With r2SCAN meta-GGA, we obtain for Te substituting for I (site 2 of 4) in RaI4 in P-1 (1 in every 24 substituted) an average distance from the impurity site to its closest neighbour of 2.776 Å.
With r2SCAN meta-GGA, we obtain for S substituting for Cl in CsVCl6 in F-43m (1 in every 24 substituted) an average distance from the impurity site to its closest neighbour of 2.038 Å and a relative change in volume per atom of 0.355 %.
With r2SCAN meta-GGA, we obtain for Se substituting for Br in Rb3ScBr6 in R-3 (1 in every 18 substituted) an average distance from the impurity site to its closest neighbour of 2.624 Å and a relative change in volume per atom of -2.783 %.
With r2SCAN meta-GGA, we obtain for S substituting for F in elpasolite Rb2NaTiF6 (1 in every 24 substituted) an average distance from the impurity site to its closest neighbour of 2.179 Å and a relative change in volume per atom of 4.307 %.
Calculations on Se substituting for N in CuBC4N4 (copper(I) tetracyanoborate) in P-43m (doped with 12.5% selenium) with r2SCAN meta-GGA (remark: doubtful: the cells may differ in a second way, such as a distortion that only some of them made, so their differences needn't come from the stated change) yield an average distance from the impurity site to its closest neighbour of 1.706 Å and a relative change in volume per atom of 1.912 %.
With r2SCAN+D3(BJ), we obtain for Be substituting for N in AgNCO in P21/m (1 in every 12 substituted) an average distance from the impurity site to its closest neighbour of 1.664 Å and a relative change in volume per atom of 2.406 %.
Calculations on As substituting for Se (next to 1 Y) in Ba2YInSe5 in P21 (1 in 20) with r2SCAN meta-GGA (remark: doubtful: the cells may differ in a second way, such as a distortion that only some of them made, so their differences needn't come from the stated change) yield an average distance from the impurity site to its closest neighbour of 2.716 Å.
With HSE06 hybrid DFT, we obtain for K substituting for Hg (site 2 of 2) in Hg2Mo2O7 in P-1 (1 in 8) an average distance from the impurity site to its closest neighbour of 2.707 Å and a relative change in volume per atom of 1.006 %.
Calculations on N substituting for O (2-fold site) in NiV2O6 (nickel(II) metavanadate) in Amm2 (doped with 16.7% nitrogen) with r2SCAN meta-GGA (remark: doubtful) yield an average distance from the impurity site to its closest neighbour of 1.690 Å.
Calculations on P substituting for O in ReOCl4 in I4 (1 in every 5 substituted) with r2SCAN+rVV10 yield an average distance from the impurity site to its closest neighbour of 2.059 Å and a relative change in volume per atom of 5.183 %.
Calculations on Zn substituting for Ge in Yb2SnGe2 in P4/mbm (1 in every 12 substituted) with r2SCAN meta-GGA yield an average distance from the impurity site to its closest neighbour of 2.497 Å and a relative change in volume per atom of -0.389 %.
With r2SCAN meta-GGA, we obtain for Zn substituting for N in AgBC4N4 (silver tetracyanoborate) in P-43m (1 in every 16 substituted) an average distance from the impurity site to its closest neighbour of 1.885 Å and a relative change in volume per atom of -0.118 %.
With r2SCAN meta-GGA, we obtain for O substituting for C in tetragonal YC2 in I4/mmm (1 in 16) (remark: doubtful) an average distance from the impurity site to its closest neighbour of 1.426 Å.
With r2SCAN meta-GGA, we obtain for Se substituting for O (site 1 of 2) in CsK2YbP2O8 in P-3m1 (1 in every 16 substituted) an average distance from the impurity site to its closest neighbour of 2.186 Å and a relative change in volume per atom of 12.36 %.
With HSE06 hybrid DFT, we obtain for Cl substituting for F in RbBaRhF6 in F-43m (doped with 16.7% chlorine) an average distance from the impurity site to its closest neighbour of 2.301 Å and a relative change in volume per atom of 15.00 %.
With r2SCAN meta-GGA, we obtain for O substituting for F in RbAgPtF6 in P312 (doped with 5.56% oxygen) an average distance from the impurity site to its closest neighbour of 1.890 Å and a relative change in volume per atom of -4.261 %.
Calculations on Al substituting for Ga in SrGaSiH in P3m1 (1 in every 9 substituted) with r2SCAN meta-GGA (remark: doubtful) yield an average distance from the impurity site to its closest neighbour of 1.731 Å.
With r2SCAN meta-GGA, we obtain for S substituting for Br in K2PtCl6-type K2RuBr6 (1 in every 24 substituted) an average distance from the impurity site to its closest neighbour of 2.081 Å and a relative change in volume per atom of 0.103 %.
With HSE06 hybrid DFT, we obtain for Ge substituting for O (site 3 of 3) in beta-YPS in C2/m (doped with 4.76% germanium) an average distance from the impurity site to its closest neighbour of 2.053 Å and a relative change in volume per atom of 3.506 %.
Calculations on P substituting for N (site 1 of 3) in BaSr2MoN4 in Pmn21 (1 in every 16 substituted) with r2SCAN meta-GGA yield an average distance from the impurity site to its closest neighbour of 2.363 Å and a relative change in volume per atom of 1.398 %.
With r2SCAN meta-GGA, we obtain for P substituting for Se in SrSe2 in C2/c (1 in 16) an average distance from the impurity site to its closest neighbour of 2.243 Å and a relative change in volume per atom of 0.772 %.
With r2SCAN meta-GGA, we obtain for Pb substituting for Cu in CuCNS in P63mc (1 in every 8 substituted) an average distance from the impurity site to its closest neighbour of 2.445 Å and a relative change in volume per atom of 3.400 %.
Calculations on Br substituting for F (1-fold site) in CsSbF4 (cesium tetrafluoroantimonate) in C2 (1 in every 16 substituted) with r2SCAN meta-GGA yield an average distance from the impurity site to its closest neighbour of 2.655 Å and a relative change in volume per atom of 5.897 %.
With r2SCAN meta-GGA, we obtain for W substituting for Ti in Ti6Al2O in Fm-3m (1 in every 24 substituted) an average distance from the impurity site to its closest neighbour of 2.204 Å and a relative change in volume per atom of -0.320 %.
Calculations on Cl substituting for O (4-fold site) in RbScSe2O6 in P63mc (1 in every 24 substituted) with HSE06 hybrid DFT yield an average distance from the impurity site to its closest neighbour of 2.659 Å and a relative change in volume per atom of 4.383 %.
Calculations on Cl substituting for F (site 1 of 3) in Cs3YF6 in P-1 (1 in every 18 substituted) with DFT (PBEsol) yield an average distance from the impurity site to its closest neighbour of 2.716 Å and a relative change in volume per atom of 2.338 %.
With r2SCAN meta-GGA, we obtain for Cl substituting for O (3-fold site) in NaNiAsO4 in R-3 (1 in every 24 substituted) an average distance from the impurity site to its closest neighbour of 2.225 Å and a relative change in volume per atom of 1.151 %.
Calculations on O substituting for Br (site 2 of 2) in RbK2SbBr6 in R3 (1 in every 18 substituted) with DFT (PBEsol) yield an average distance from the impurity site to its closest neighbour of 1.864 Å and a relative change in volume per atom of -2.057 %.
Calculations on I substituting for Se in CsCuCdSe2 in Cmme (1 in 12) with r2SCAN meta-GGA yield an average distance from the impurity site to its closest neighbour of 2.998 Å and a relative change in volume per atom of 0.172 %.
Calculations on O substituting for F in CsIF6 (cesium hexafluoroiodate(V)) in R-3 (1 in every 18 substituted) with DFT (PBEsol) yield an average distance from the impurity site to its closest neighbour of 1.784 Å and a relative change in volume per atom of -1.369 %.
With HSE06 hybrid DFT, we obtain for F substituting for O in SrCa2TeO6 in R-3 (1 in every 18 substituted) (remark: doubtful: a label or description may not fit the structure that was computed) an average distance from the impurity site to its closest neighbour of 2.224 Å.
Calculations on As substituting for O in delafossite ScCuO2 in R-3m (12.5% As) with DFT (PBEsol) yield an average distance from the impurity site to its closest neighbour of 2.282 Å and a relative change in volume per atom of 2.196 %.